1. Ca₂ScTaO₆ [R-3]: r2SCAN+D3(BJ)-ATM lowest zone-center optical phonon frequency (negative if imaginary) -87.91 1/cm, mean high-frequency relative permittivity 4.286, orientationally averaged refractive index in the long-wavelength limit 2.070, n_e − n_o -0.024
2. NiPd3Co4 [C222]: GGA-PBEsol lowest zone-center optical phonon frequency (negative if imaginary) 83.93 1/cm
3. Cu₅Ga [Cmmm]: MACE-MPA-0 (machine-learned potential) lowest zone-center optical phonon frequency (negative if imaginary) 131.7 1/cm
4. MgScNi [I4mm]: PET-OMat-S (machine-learned potential) lowest zone-center optical phonon frequency (negative if imaginary) 178.5 1/cm
5. Ga₄SnSb₂Te [I-42m], under 4 GPa: DFT-LDA lowest zone-center optical phonon frequency (negative if imaginary) 40.74 1/cm
6. GaAl3As3Sb [P3m1], +2.4% biaxial strain in the (0001) plane, other dimensions held: HSE lowest zone-center optical phonon frequency (negative if imaginary) 48.88 1/cm
7. ScAl₄N₅ [I-4m2], -2.25% uniaxial strain parallel to [100]: GGA-PBEsol lowest zone-center optical phonon frequency (negative if imaginary) 128.1 1/cm, directionally averaged lattice thermal conductivity κ_L at room temperature 90.81 W m⁻¹ K⁻¹, basal-plane (⊥ c) lattice thermal conductivity at room temperature 117.8 W m⁻¹ K⁻¹, average lattice thermal conductivity of the isotopically pure crystal at room temperature 90.88 W m⁻¹ K⁻¹
8. RbLaIn₂I₆ [R3]: r²SCAN lowest zone-center optical phonon frequency (negative if imaginary) 22.96 1/cm, mean high-frequency relative permittivity 3.998, orientationally averaged refractive index in the long-wavelength limit 2.000
9. Mg₄ZnSe₅ [R3m]: PET-OMat-S (machine-learned potential) lowest zone-center optical phonon frequency (negative if imaginary) 31.55 1/cm, directionally averaged lattice thermal conductivity κ_L at room temperature 10.93 W m⁻¹ K⁻¹, basal-plane (⊥ c) lattice thermal conductivity at room temperature 12.16 W m⁻¹ K⁻¹, average lattice thermal conductivity of the isotopically pure crystal at room temperature 11.52 W m⁻¹ K⁻¹
10. Sr₂CrSbO₆ [C2/m]: PET-OMat-S (machine-learned potential) lowest zone-center optical phonon frequency (negative if imaginary) 68.43 1/cm
11. CsRbSrS₂O₈ [R3m]: SevenNet-l3i5 (machine-learned potential) lowest zone-center optical phonon frequency (negative if imaginary) -47.60 1/cm
12. NbP2 [C2/m]: r²SCAN lowest zone-center optical phonon frequency (negative if imaginary) 173.7 1/cm
13. Ca₂ICl₃ [Cm]: r2SCAN+rVV10 lowest zone-center optical phonon frequency (negative if imaginary) 21.46 1/cm
14. rock-salt PbSe [Fm-3m], -2.4% uniaxial strain along [111]: r²SCAN lowest zone-center optical phonon frequency (negative if imaginary) 25.82 1/cm
15. CsKCdO₂ [C2/m]: HSE lowest zone-center optical phonon frequency (negative if imaginary) 35.70 1/cm
16. Ga3AlN2P2 [Cm]: GGA-PBEsol lowest zone-center optical phonon frequency (negative if imaginary) 77.64 1/cm
17. Zn₂Cd₂SeTe₃ [C2]: HSE lowest zone-center optical phonon frequency (negative if imaginary) 46.72 1/cm
18. K₄SiGeP₄ [I222], -2% uniaxial strain parallel to [001]: r²SCAN lowest zone-center optical phonon frequency (negative if imaginary) 78.59 1/cm, mean high-frequency relative permittivity 5.202, orientationally averaged refractive index in the long-wavelength limit 2.281
19. Cu₃Ge [Pm-3m]: GGA-PBEsol lowest zone-center optical phonon frequency (negative if imaginary) 136.7 1/cm
20. HfAgZnIn [P4mm]: GGA-PBEsol lowest zone-center optical phonon frequency (negative if imaginary) 81.09 1/cm
21. Mo₂Sn₃Pb [Fmm2]: HSE lowest zone-center optical phonon frequency (negative if imaginary) 87.56 1/cm
22. ZrBiSe [Immm]: HSE lowest zone-center optical phonon frequency (negative if imaginary) 45.39 1/cm
23. Cs2RbAsF6 [Fm-3m]: GGA-PBEsol lowest zone-center optical phonon frequency (negative if imaginary) -50.85 1/cm
24. SiGe₄C [P3m1], under 3 GPa: GGA-PBEsol lowest zone-center optical phonon frequency (negative if imaginary) 58.90 1/cm
25. Nb₂W₅ [R-3m], ε_biax = +0.5% in the (0001) plane: PET-MAD-S 1.6 (machine-learned potential) lowest zone-center optical phonon frequency (negative if imaginary) 116.8 1/cm
26. CaZrPbO₅ [P-1]: r²SCAN lowest zone-center optical phonon frequency (negative if imaginary) 61.62 1/cm, mean high-frequency relative permittivity 4.758, orientationally averaged refractive index in the long-wavelength limit 2.181
27. ScRh₂NiB [P4/mmm], ε_biax = -1.5% in the (110) plane: GGA-PBEsol lowest zone-center optical phonon frequency (negative if imaginary) 87.05 1/cm
28. ZnCu₃ [Fm-3m]: HSE lowest zone-center optical phonon frequency (negative if imaginary) 149.3 1/cm
29. BaCaBO₃F [P-6]: SevenNet-l3i5 (machine-learned potential) lowest zone-center optical phonon frequency (negative if imaginary) 94.13 1/cm
30. Cr3Al [Fm-3m], on the lattice of Co3Al: r²SCAN (remark: doubtful) lowest zone-center optical phonon frequency (negative if imaginary) 284.8 1/cm
31. BaS₂ [Immm]: r²SCAN lowest zone-center optical phonon frequency (negative if imaginary) 97.09 1/cm
32. Hf₃S₂SeTe₃ [R3], ε_biax = -3% in the (0001) plane: r2SCAN+D3(BJ) lowest zone-center optical phonon frequency (negative if imaginary) 67.29 1/cm